[WC] zinc-blende HgTe: bulk modulus B_0 = 42 GPa; vs experiment: bulk modulus 42.3 GPa (zincblende)
[MACE-MPA-0 (machine-learned potential)] ordered Hg0.2Zn0.8S in I-4m2: bulk modulus B_0 = 66 GPa
[MACE-MPA-0 (machine-learned potential)] AlRh2Ti in P4/mmm (remark: doubtful: the cell is unstable against strain in DFT): bulk modulus B_0 = 192 GPa
[Stillinger-Weber (force field)] ZnHg5S5Se in P2: bulk modulus B_0 = 66 GPa
[GGA-PBE] Sn2CaBaO6 in P4/mmm: bulk modulus B_0 = 140 GPa
[PET-OMat-S (machine-learned potential)] Al3Co2NbTi2 in Pmm2: bulk modulus B_0 = 134 GPa
[PET-OMAD-S (machine-learned potential)] TiP in Fm-3m: bulk modulus B_0 = 145 GPa
[MACE-MPA-0+D3(BJ) (machine-learned potential)] ordered GaTe0.5Se0.5 in P-6m2: bulk modulus B_0 = 34 GPa